{"formula": "(0001)-oriented Pt2Ti4CN2 surface", "sg": "P-3m1", "xc": "r2SCAN", "surface energy [J/m²]": 1.18}
{"formula": "ZnSiP2", "sg": "Pca21", "case": "(010) surface, another cut", "xc": "r2SCAN", "surface energy [J/m²]": 0.95}
{"formula": "(201)-oriented TlCd2O5B surface", "sg": "Pbam", "xc": "r2SCAN", "surface energy [J/m²]": 0.68}
{"formula": "(001)-oriented SnY14Li2Si15 surface", "sg": "Pmm2", "xc": "r2SCAN", "surface energy [J/m²]": 0.31}
{"formula": "(210)-oriented BeSiP2 surface", "sg": "Pna2_1", "xc": "r2SCAN+rVV10", "surface energy [J/m²]": 1.29}
{"formula": "Ba5SrMg2Si4O16", "sg": "C2/m", "case": "(101) surface", "xc": "r2SCAN", "surface energy [J/m²]": 0.78}
{"formula": "(100)-oriented Ti2SrRaO6 surface", "sg": "Pm-3m", "xc": "r2SCAN+rVV10", "surface energy [J/m²]": 1.24}
{"formula": "RbTl3Cr2V2Cl10F2", "sg": "P1", "case": "(210) surface", "xc": "r2SCAN", "surface energy [J/m²]": 0.15}